| crystal | space group | system | method | remark | result |
|---|---|---|---|---|---|
| reaction Co(iPr-dad)2(g) + 2/3 Si3H8(g) → CoSi2(s) + 8/3 CH3CCH(g) + 2 CH3CN(g) + C2H4(g) + 2 HCN(g) + 22/3 H2(g) | - | iPr-dad: 1,4-diisopropyl-1,4-diazabutadiene | r²SCAN+rVV10//rev-vdW-DF2 | this method missed its lab check, putting depositions too far uphill | electronic energy change of the reaction, ΔE 12.01 eV; ΔrG at 200 °C, pi = 1 bar for every gas 0.97 eV; ΔrG at 300 °C, pi = 1 bar for every gas -0.97 eV; ΔrG at 400 °C, pi = 1 bar for every gas -2.90 eV |
| Si | Fd-3m | ordered alloy with Sn on 1 of 16 Si sites, neutral Si15Sn cell of symmetry F-43m, in shear on (111) along [11-2], other stresses relaxed | DFT (PBEsol) | - | Cauchy shear stress τ under 1.4% shear deformation 0.68 GPa; Cauchy shear stress τ under 3.5% shear deformation 1.63 GPa; Cauchy shear stress τ under 7% shear deformation 2.96 GPa; Cauchy shear stress τ under 10.5% shear deformation 4.02 GPa; Cauchy shear stress τ under 14% shear deformation 4.76 GPa; Cauchy shear stress τ under 17.5% shear deformation 5.24 GPa |